## orthorhombic Li2VSe2 (Fmm2, no. 42), biaxially strained by -2% in the (001) plane
PET-OMat-S (machine-learned potential) results
strain-induced change in total energy: 3.381 meV atom⁻¹
average in-plane stress (σxx + σyy)/2 (tensile > 0): -1.343 GPa

## YMoSe3 (P3m1), +1.5% uniaxial strain along [11-20]
PBE+D3(BJ) results
a-axis length: 3.942 angstrom
cell parameter along the c axis: 9.495 angstrom
density: 5.425 g/cc
mean nearest-neighbour (NN) spacing: 2.555 angstrom
shortest Y nearest-neighbour distance: 2.734 angstrom
first-shell Y bond distance (max.): 2.902 angstrom

## siderite (FeCO3) (R-3c)
r2SCAN results
density of states within about 0.2 eV of the Fermi energy: 0.812 states/eV per atom
spin polarization near EF: -100 %
largest local spin magnetic moment μ_spin: 3.669 μB
experimental value: ordered moment = 5 μB (calcite type, for Fe, neutron diffraction)

## trigonal Zn2HgSTe2 (P3m1, no. 156)
PBEsol results
arithmetic mean of the Voigt and Reuss shear moduli: 18.61 GPa
isotropic Young's modulus in the Voigt–Reuss–Hill (VRH) scheme: 49.76 GPa
C11: 75.50 GPa
C12: 36.97 GPa
C13: 34.54 GPa
C33: 96.88 GPa

## NdPd2As2 (I4/mmm)
PBE results
density of states within about 0.2 eV of the Fermi energy: 1.061 states/eV per atom
spin polarization near EF: 63.75 %
largest local spin magnetic moment μ_spin: 3.110 μB

## 3R-GaSe, biaxially strained by +1% in the (0001) plane
PBE+D3(BJ) results
strain-induced change in total energy: 1.453 meV atom⁻¹
average in-plane stress (σxx + σyy)/2 (tensile > 0): 1.061 GPa

## monoclinic InAlGa2As2P2 (Pm, no. 6)
PBE+D3(BJ)+SOC results
calculated Eg^dir: 0.924 eV

## rhombohedral MgZnSn2O6 (R3, no. 146)
SevenNet-0 (machine-learned potential) results
C44: 38.56 GPa
Poisson's ratio (Hill): 0.340
speed of sound (longitudinal, polycrystalline): 5.961 km/s
polycrystalline transverse sound velocity: 2.932 km/s
ΘD (elastic): 430.2 K

## trigonal TaNbC2 (P-3m1, no. 164)
PBE results
volume: 11 Å3/atom

## trigonal InGa4AlP6 (P3m1, no. 156)
PET-MAD-S 1.6 (machine-learned potential) results
bulk modulus B: 77 GPa

## hexagonal GaP
LDA results
C33: 201.0 GPa
C44: 45.31 GPa

## monoclinic Pb2BiAsS6 (C2/m, no. 12)
RPBE results
volume: 26 Å3/atom